{"formula": "hafnium silicate", "sg": "I4_1/amd, no. 141", "case": "interstitial C", "xc": "r2SCAN with HSE06 band edges", "remark": "a lower state may be missing", "ZPL energy for hole capture by the +1 charge state [eV]": 3.64, "Franck–Condon shift for hole capture at charge +1 [eV]": 1.92, "full width at half maximum of the emission band at 300 K for hole capture at charge +1 [eV]": 1.00}
{"formula": "an O vacancy with added 2 F near the interface of amorphous SiO2 on amorphous InGaZnO4", "case": "0.8 Å into the amorphous InGaZnO4 from interface 1", "xc": "HISS", "remark": "one site in one model; includes a wider rearrangement of the stack; the same calculation in HSE06 missed its lab check", "Fermi level above the amorphous InGaZnO4 VBM at which charge states +2 and 0 have equal formation energy [eV]": 1.73}
{"formula": "adsorbed Ir(PF3)2 on Ir(111)", "xc": "r2SCAN+rVV10//rev-vdW-DF2", "remark": "the same calculation in rev-vdW-DF2 missed its lab check", "formation energy (reference phases: Ir(s), HF(g), PH3(g), H2(g)) [eV]": -5.70}
{"formula": "aqueous cleavage of the Si-Si bond of Si(NH2)3-SiH3 (a cluster model of silicon-rich nitride) by HF", "case": "3 extra explicit H2O, [etchant] = 1 M, associative pathway", "xc": "DLPNO-CCSD(T)/CBS//B3LYP-D4 plus ωB97M-V/SMD solvation", "remark": "this method missed its lab check", "Gibbs free energy of the product complex relative to the separated reactants at 25 °C [kJ/mol]": -155.1}